Computed values

- Ag2CaGeCl6 [R3]: MACE-MPA-0 (machine-learned potential) enthalpy of formation -1.24 eV/atom
- Ag7Cu [Fm-3m]: GGA-PBEsol (remark: without LO-TO splitting) top zone-centre optical mode 197 cm⁻¹
- SrCa2Sb2 [P-3m1]: r²SCAN reciprocal of the direction-averaged inverse hole effective mass 0.499 m_0, Hill-averaged shear modulus GH 18.55 GPa, modulus of elasticity (Hill average) 46.85 GPa, elastic modulus C11 60.13 GPa, elastic modulus C12 26.70 GPa
- CdHg2Zn2Se5 [No. 160]: Stillinger-Weber (force field) elastic modulus C44 19.34 GPa, νH 0.317, longitudinal sound velocity vl (polycrystalline) 3.667 km/s, transverse acoustic velocity vT in polycrystalline form 1.897 km/s, θD from elastic constants 214.2 K
- RbGeSbBr6 [No. 149], uniaxially strained by +1% along [0001]: HSE computed minimum direct band gap 3.475 eV
- HgGeS [No. 156], +1.2% isotropic strain within the (0001) plane: rVV10 (remark: without LO-TO splitting) top zone-centre optical mode 332 cm⁻¹
- GeSi8C [No. 160], with the lattice vectors of SnSi8C: r²SCAN min. optical phonon freq. at Γ (imag. as negative) 77.65 cm⁻¹
- ordered InP0.8Sb0.2 [No. 44], -3.6% isotropic strain within the (100) plane: HISS+SOC computed band gap 1.41 eV
- Sc5YO9 [No. 156]: r²SCAN V/N 11.4 Å³ per atom
- Cd2AgZn [No. 99], with the lattice vectors of Au2AgZn: LDA (remark: doubtful) average Fermi velocity 13.35 10⁵ m/s
- Sr2CaAlN3 [No. 123]: BEEF-vdW enthalpy of formation -0.69 eV/atom
- Co2P2SeS [No. 4]: r²SCAN V/N 13.8 Å³ per atom